Computed values

Calculations on ZrTa5Ru6 (P2/m) with PET-MAD-S 1.6 (machine-learned potential) yield an E_form of -0.4 eV per atom.
With DFT-HSE06, we obtain for Ca2SiSe4 (Cmmm) a calculated VBM–CBM gap of 0.9 eV.
With DFT-HSE06, we obtain for the neutral point defect Sn_{Se} (next to 3 Ca, 1 Mn and 2 Sn) in Ca2MnSnSe4 (calcium manganese tin selenide) (P2/m) (32-atom cell) a largest on-site spin moment of 4.555 μB.
With DFT-HSE06, we obtain for Zr substituting for Hf in HfCuAl2 (P4/mmm) (1 in 8) a ΔE_sub of -0.3 eV.
With PBEsol+DMFT, we obtain for the Mo-Co-Rh compound Mo2Co3Rh3 (Pm) a largest long-lived d-shell local moment in the paramagnetic state of 0.362 μB, a largest instantaneous d-shell magnetic moment of 1.783 μB and a quasiparticle mass renormalisation of 1.480.
Calculations on the neutral point defect Ge_{i} in Si5Ge4Sn (Cm) (30-atom cell) with GFN1-xTB (tight binding) yield a calculated gap between the highest occupied and lowest unoccupied levels of 0.000 eV.
Calculations on the neutral point defect Vac_{P} (3-fold site) in CaAsP2 (P-1) (32-atom cell) with DFT-HSE06 yield a calculated max. energy gap near E_F of 0.318 eV and a calculated gap between the highest occupied and lowest unoccupied levels of 0.000 eV.
Calculations on the point defect Sc_{Nb} in L12 NbRu3 (1 in 8) with DFT-HSE06 (remark: doubtful: it includes the strain energy of another functional's geometry) yield a ΔE_sub of 0.6 eV.
With DFT-HSE06, we obtain for the (100) surface of HfNi2B2 (I4/mmm) (6.8 Å film) an electronic DOS in a window of about ±0.2 eV centered on the Fermi energy of 0.707 states/eV per atom.
With DFT (LDA), we obtain for the point defect Al_{Si} (next to 6 Si) in GeSi7 (R-3m) (1 in 28) an electronic DOS in a window of about ±0.4 eV centered on the Fermi energy of 0.481 states/eV per atom.
Calculations on the neutral point defect In_{Ir} in Ir-Cu-In compound IrCuIn4 (Fmmm) (24-atom cell) with DFT-PBEsol yield an electronic DOS in a window of about ±0.4 eV centered on the Fermi energy of 0.443 states/eV per atom.
Calculations on the neutral point defect Ge_{Sn} (next to 3 C and 1 Ge) in Sn2Si6C5Ge3 (Pm) (32-atom cell) with optB88-vdW yield an electronic DOS in a window of about ±0.4 eV centered on the Fermi energy of 0.162 states/eV per atom.
Calculations on Te substituting for S (next to 1 Sb) in a sheet of SbS2 (1 in 20) with BLYP+D3 (remark: doubtful: the cells may differ in a second way, such as a distortion that only some of them made, so their differences needn't come from the stated change) yield an ionization potential (IP) of 4.5 eV.
Calculations on La3CrAl3Ge2 (P-62m) with SevenNet-l3i5 (machine-learned potential) yield an E_form of -0.6 eV per atom.
Calculations on the point defect K_{Li} in Li3NbO4 (lithium niobium oxide) (I-43m) (1 in 12) with DFT-HSE06 yield a calculated max. energy gap near E_F of 5.902 eV and a calculated gap between the highest occupied and lowest unoccupied levels of 5.902 eV.
Calculations on CdN6 (C2) with DFT-HSE06 yield a calculated VBM–CBM gap of 4.0 eV.